Computed values

When TiRhIrAl in P4mm is calculated with GGA-PBEsol, the density of states within about 0.2 eV of the Fermi level is 0.790 states/eV per atom, the mean Fermi velocity is 3.064 10⁵ m/s, the Drude plasma energy (mean over directions) is 4.307 eV, the Drude plasma energy (in the basal plane) is 5.054 eV, the Drude plasma energy (along c) is 2.136 eV and the resistivity times mean free path, ρλ (mean over directions) is 10.25 10⁻¹⁶ Ω m².

We ran r²SCAN on C15 ZrMo2 in Fd-3m (at 10 GPa) and found that its density of states within about 0.2 eV of the Fermi level is 0.494 states/eV per atom, its Drude plasma energy (mean over directions) is 5.343 eV and its resistivity times mean free path, ρλ (mean over directions) is 11.33 10⁻¹⁶ Ω m².